Simulation summary

Q: What does optB88-vdW//rev-vdW-DF2 give for the surface step MoF6* + Al* → MoF5* + AlF* on the (111) face of molybdenum (remark: the same calculation in rev-vdW-DF2 missed its lab check; further bonds break past the saddle)?
A: The activation barrier from the separately adsorbed reactants is 0.65 eV.

Task: estimate the r2SCAN + a Boltzmann size-effect model result for CaNi2Ge2 (space group I4/mmm) (averaged over orientations, single crystal with fully diffuse surfaces) (remark: not checked against measurements; its bulk resistivity comes from a calculation that missed its lab check).
Answer: square-wire resistivity at 295 K (5 nm wide) 38.1 μΩ cm, square-wire resistivity at 295 K (10 nm wide) 28.0 μΩ cm, square-wire resistivity at 295 K (20 nm wide) 23.0 μΩ cm and square-wire resistivity at 295 K (50 nm wide) 20.1 μΩ cm

Q: What does rev-vdW-DF2//r2SCAN+rVV10 give for Cl2 on 1 ML H-capped Si(110) (one H atop each top Si) (coverage 0.80 per nm², reacted: split into 2 × Cl (on Si), 1 Cl-Cl bond opened) (remark: not checked against measurements; other products may be lower)?
A: The reactive adsorption energy from the gas (negative if exothermic) is -3.00 eV.

Q: What does transition-state theory on rev-vdW-DF2//r2SCAN+rVV10 give for the etch step (*O)2SiF2 + Cl(g) → (*O)SiClF2 + *O• (Cl• breaking the Si-O back bond, from the Si side; once the site has reacted with 1 HF) on F-covered amorphous SiO2 (4.1 F atoms/nm²) (at a site where one Si atom starts bonded to F at 1.56, F at 1.57, O at 1.60, O at 1.60 Å, 1.45 nm² cell) (remark: r2SCAN+rVV10 missed its lab check on barriers; one patch of a glass that a learned potential made; one site of one small amorphous model; semilocal DFT tends to lower or remove radicals' barriers; the surface is metastable, as it has a lower form; without the halogen atom's spin-orbit coupling)?
A: The log10 of the rate of crossing the barrier in s⁻¹ (from the gas at 1 Torr, per free site, 25 °C) is -10.6, the log10 of the rate of crossing the barrier in s⁻¹ (from the gas at 1 Torr, per free site, 250 °C) is -4.5 and the log10 of the rate of crossing the barrier in s⁻¹ (from the gas at 1 Torr, per free site, 600 °C) is -1.1.

Task: estimate the r2SCAN result for an O atom (bonded to 2 In and 1 Zn; 3.73 Å from the defect) at interstitial H (charge -1; as a hydroxyl; nearest metals Ga at 2.4 Å, In at 2.5 Å, Zn at 2.6 Å, In at 2.6 Å and Ga at 3.5 Å) in amorphous phase of InGaZnO4 (3 K/ps quench) (remark: such values missed their lab check; a learned potential made the glass; metals trap two of the electrons, and in HSE06 such forms are almost never as stable as charge +1; includes a lasting rearrangement of the glass).
Answer: quadrupole coupling C_Q of ¹⁷O 4.97 MHz and field-gradient asymmetry η 0.41

Task: estimate the transition-state theory on rev-vdW-DF2//r2SCAN+rVV10 result for the reaction SiH3* + H* → SiH2* + H2(g) (elimination from an adsorbed fragment; the group's H leaves with the other site's H) at two bonded surface atoms (Ge-SiH3 and Ge-H) on otherwise H-covered Si(110) (1.25 nm² cell) (remark: not checked against measurements; may be too high, as the path was followed without spin).
Answer: log10 of the rate constant of crossing the barrier in s⁻¹ (400 °C) -1.7, log10 of the rate constant of crossing the barrier in s⁻¹ (600 °C) 1.7, log10 of the rate constant of crossing the barrier in s⁻¹ (800 °C) 3.8 and log10 of the rate constant of crossing the barrier in s⁻¹ (1000 °C) 5.2

Q: What does RPBE//r2SCAN+rVV10 give for the ligand transfer F* + TiCl4 → Cl* + TiFCl3, which hands Cl to a top Hf atom (originally bonded to 5 F and 3 O; already with 1 Cl in place of as many F) on fluorinated monoclinic HfO2(-111), with 18.3 F per nm² (1.31 nm² cell) (remark: r2SCAN+rVV10 missed its lab check on barriers; the ligand ends on another atom; the saddle may be that of another motion; the starting surface has a lower form; the surface is metastable, as it has a lower form)?
A: The overall barrier (largest rise from any state to a later one, desorption included) is 1.72 eV.

Task: estimate the r2SCAN result for Va_Al migration in vanadium aluminum carbide (V2AlC) (space group P6_3/mmc, #194) (self-diffusion) (remark: not checked against measurements; activation energies built on it missed their lab check).
Answer: migration barrier (within the (001) plane) 0.82 eV

Task: estimate the ωB97M-V//ωB97X-D3(BJ) result for gaseous Sn(CF3) (name: (trifluoromethyl)tin).
Answer: Sn 5p share of the extra electron's orbital in the relaxed anion 96 % and root-mean-square radius of the extra electron's orbital in the relaxed anion 2.0 Å

Task: estimate the r2SCAN+rVV10 result for the reaction La* + 3 F* + Al(CH3)3(g) → La vacancy + LaF2(CH3)(g) + AlF(CH3)2(g) at a top La atom (originally bonded to 9 F) on LaF3 surface with (0001) orientation (1.33 nm² cell) (remark: this method missed its lab check on which materials etch).
Answer: overall reaction energy per atom removed 7.00 eV

Q: What does LAK + Landauer transport give for Mo at the (11-23)[1-100] symmetric tilt grain boundary in hcp Ru (substituting for Ru, 3.63 solute atoms per nm²) (remark: the same calculation in r2SCAN missed its lab check on pure metals' clean boundaries; may not be converged)?
A: The specific resistance added to the clean boundary's is 0.013 fΩ m², the specific resistance is 0.670 fΩ m², the mean electron reflection probability is 53.9 % and the Landauer conductance per area is 0.8049 ×10¹⁵ S/m².

Task: estimate the r2SCAN+rVV10 result for a Pca2_1 Hf0.5Zr0.5O2 (011) slab in vacuum (8 cation layers) (polar axis c, Hf and Zr in alternate planes, with 1 HCl taken up on each face per 37 Å² cell) (remark: not checked against measurements; it may have no barrier to the lower form; only metastable).
Answer: change from the bulk in the spacing between cation layers 1 and 2 (counted from the polarization's positive face) -13.9 %, change from the bulk in the spacing between cation layers 2 and 3 (counted from the polarization's positive face) 8.0 %, change from the bulk in the spacing between cation layers 3 and 4 (counted from the polarization's positive face) -1.9 %, change from the bulk in the spacing between cation layers 4 and 5 (counted from the polarization's positive face) 5.1 %, change from the bulk in the spacing between cation layers 5 and 6 (counted from the polarization's positive face) -5.4 % and change from the bulk in the spacing between cation layers 6 and 7 (counted from the polarization's positive face) 8.0 %

Task: estimate the rev-vdW-DF2 result for CH2OH on Hf/N-terminated HfN(100) (remark: the program warned about an electronic state).
Answer: net Bader charge on the adsorbate -0.67 e, work function change on adsorption (one adsorbate per 1.03 nm²) -0.17 eV and highest harmonic wavenumber of the adsorbate 3635 cm-1

Q: What does scalar-relativistic r2SCAN give for a single gas-phase pair of neutral Ne and Cd atoms (lowest electronic state found, classical scattering by the repulsive part of the potential, Cd striking Ne at rest, by laboratory energy) (remark: not checked against measurements)?
A: The nuclear stopping cross section (at 657 eV) is 583 eV Å², the nuclear stopping cross section (at 1971 eV) is 1010 eV Å², the nuclear stopping cross section (at 6571 eV) is 1660 eV Å² and the nuclear stopping cross section (at 19712 eV) is 2330 eV Å².

Task: estimate the transition-state theory on ωB97M-V//r2SCAN+rVV10 result for Mo(CO)6 adsorbed on a full inhibitor layer of bis(dimethylamino)dimethylsilane (bound by SiMe2(NMe2)2 + H* → SiC4H12N* + C2H7N; 1.8 per nm²), less one molecule per cell, on amorphous Al2O3 with 7.2 OH/nm² (1.11 nm² cell, gas at 10 Pa) (remark: not checked against measurements; one patch of a glass that a learned potential made; the slab has a lower form; with estimated vibrations).
Answer: log10 of the equilibrium fractional coverage by the intact molecule, ignoring reactions (250 °C) -5.3

Q: What does rev-vdW-DF2//r2SCAN+rVV10 give for the reaction WCl5 → WCl4* + Cl* at a full inhibitor layer of acetic acid (bound by AcOH → C2H3O2* + ½ H2; 5.6 per nm²) on pristine (100) surface of TiN (1.78 nm² cell) (remark: not checked against measurements; a higher saddle may lie on the way)?
A: The transition-state energy (relative to the separated reactants) is 1.85 eV and the shift of the transition-state energy by the inhibitor (inhibited less uninhibited surface, each at its best site) is 6.10 eV.

Task: estimate the rev-vdW-DF2 result for the reaction Al(C2H5)2(Cp)* → Al(C2H5)(Cp)* + C2H5* on Al/Sc-terminated Al3Sc(111) (remark: this method missed its lab check).
Answer: activation barrier from the adsorbed reactant 0.44 eV and energy of the transition state relative to the gas-phase reactant -1.15 eV

Task: estimate the r2SCAN result for the (101) surface plane of tungsten silicide (WSi2) (space group I4/mmm, #139) (C11b structure, 17.8 Å slab, relaxed in the 1×1 cell, cut between atomic planes 0.98 Å apart, with Si outermost on both sides).
Answer: work function 5.14 eV
Experimentally, WSi2 (I4/mmm) has a work function of 4.62 eV.

Task: estimate the r2SCAN result for ruthenium interstitial in methylated silica glass (SiCOH) with two methyls per three silicon atoms (charge -1, Fermi level at mid-gap, mean over cells' lowest sites) (remark: not checked against measurements; the glass is a bond-switching model).
Answer: solution energy (against bulk Ru) 5.85 eV and solution energy (against a free Ru atom) -0.42 eV

Task: estimate the HSE06 on r2SCAN geometries result for an In atom (bonded to 5 O; to 6 O without the defect; 3.69 Å from the defect) at interstitial H (charge -1; as a hydroxyl; nearest metals Zn at 2.5 Å, Zn at 2.6 Å, Ga at 2.9 Å, In at 3.4 Å and Ga at 3.5 Å) in amorphous InGaZnO_x (In/Ga/Zn molar ratio 1/1/2) (remark: such values missed their lab check, which had only other elements; a learned potential made the glass; metals trap two of the electrons, and in HSE06 such forms are almost never as stable as charge +1).
Answer: quadrupole coupling C_Q of ¹¹⁵In -150 MHz

Q: What does r2SCAN give for an O atom (bonded to 2 In and 1 Zn; to 3 In and 1 Zn without the defect; 2.55 Å from the defect) at an O vacancy (charge +2; the missing O was bonded to 3 In and 2 Zn; nearest metals In at 2.0 Å, In at 2.4 Å, Zn at 2.5 Å, Zn at 2.7 Å and In at 2.7 Å) in amorphous indium-zinc oxide (1:1 In:Zn) (remark: such values missed their lab check; a learned potential made the glass)?
A: The quadrupole coupling C_Q of ¹⁷O is 5.07 MHz and the field-gradient asymmetry η is 0.50.

Task: estimate the r2SCAN+rVV10//rev-vdW-DF2 result for the reaction Rh(acac)(cod)* → Rh(cod)* + acac* on Rh(111) precovered with 10.2 H per nm² (1.57 nm² cell, acac: acetylacetonate, cod: 1,5-cyclooctadiene) (remark: the same calculation in rev-vdW-DF2 missed its lab check on clean surfaces' barriers; DFT didn't follow the whole path; the slab's lower magnetic state isn't used; the clean surface's value is doubtful).
Answer: energy of the transition state less that on the clean surface, both relative to the gas 0.31 eV

Q: What does rev-vdW-DF2 give for CHCCH(ads) on nitrogen-terminated ε-TaN(10-11)?
A: The net Bader charge on the adsorbate is -1.09 e, the work function change on adsorption (one adsorbate per 1.12 nm²) is -0.01 eV and the highest harmonic wavenumber of the adsorbate is 3016 cm-1.

Task: estimate the LDA on r2SCAN+rVV10 geometries result for a free-standing (001) film of 6 cation layers cut from monoclinic (P21/c) HfO2 (2×1 cell, bare, doped with 1 Al for Hf and 1 interstitial H per 53 Å² cell, dopants in the outermost cation layer) (remark: the same calculation in r2SCAN+rVV10 missed its lab check).
Answer: segregation energy from the film's middle (negative if favorable) -2.268 eV per Al